First-principles data

Within DFT-PBEsol, Ti₂V₂AlN₃ in No. 186 (at 8 GPa) is found to have an electronic DOS in a window of about ±0.4 eV centered on the Fermi energy of 0.546 states/eV per atom.
Zr₄TiO₁₀ in No. 166 was studied in DFT-PBEsol, where its formation energy from the elements equals -3.35 eV atom⁻¹.
IrP₂ in No. 14 (in the IrAs₂ lattice) was studied in DFT-PBEsol, where its average nearest-neighbor distance ⟨d_NN⟩ equals 2.391 Å and its mean distance d_avg of the 4 nearest atoms from the P site equals 2.451 Å.
Pb₂ZrTiO₆ in No. 123 was studied in MACE-MPA-0 (machine-learned potential) (remark: without LO-TO splitting), where its highest optical phonon frequency at Γ equals 716 cm⁻¹.
ScAlN₂ in No. 166 (uniaxially strained by +1% along [112̄0]) was studied in rSCAN, where its average volume per atom equals 9.9 Å³/atom.
Within revPBE, PtAu in No. 187 (ε_biax = +0.75% in the (0001) plane) (remark: without LO-TO splitting) is found to have a highest optical phonon frequency at Γ of 160 cm⁻¹.
Within DFT-PBEsol, a sheet of PtSe₂ (-0.75% equibiaxial in-plane strain) is found to have an electron affinity (EA) of 4.31 eV.
MgZnGe₂O₆ in No. 146 was studied in DFT-PBE, where its effective mass of electrons equals 0.26 m₀.